We ran r2SCAN, for the best-conducting or the mean polarisation on Ca11Bi2O11 [Pmna, #53] and found that its photon energy for an interband contribution of 1 to the imaginary permittivity (light polarized along the best-conducting direction or polarization-averaged) is 0.37 eV.

When LaSF (lanthanum fluorosulfide) [P4/nmm, #129] is calculated with r²SCAN, the ΔHf is -3.46 eV atom⁻¹.

When monoclinic iron(III) niobate [P2/c, #13] is calculated with r2SCAN+U (remark: without LO-TO splitting), the highest optical phonon frequency at Γ is 807 cm^-1. Experiment gives it a highest zone-centre phonon of 818 cm⁻¹ (monoclinic, Ag, highest Raman-active mode, Raman spectroscopy).

When Sc2O2S (scandium oxysulfide) [P6_3/mmc, #194] is calculated with r²SCAN, the harmonic vibrational heat capacity per unit volume at 298 K calculated with r2SCAN is 2.44 MJ/(m³·K).

When PbTa2O6 (lead metatantalate) [Pnma, #62] is calculated with PBEsol, the ΔHf is -2.58 eV atom⁻¹.

When Ba2Re2O9 [Pnma, #62] (temperature: 300) is calculated with Boltzmann equation in r2SCAN, the mean relative phonon linewidth at room temperature (BTE, r2SCAN) is 5.70 % and the fractional contribution of intermode tunnelling to κph at room temperature from the phonon Boltzmann equation in r2SCAN is 51.00 %.

When the (02-21) facet of (S6)(As4O6) [R-3m, #166] is calculated with r2SCAN+rVV10, the surface energy per unit area is 0.19 J/m^2.

When TaOBr2 [C2/m, #12] is calculated with vdW-DF-cx, the crystallographic density Dx is 6.06 g cm⁻³, the energy relative to competing phases is 272 meV atom⁻¹ and the DOS(EF) is 0.44 per eV per atom.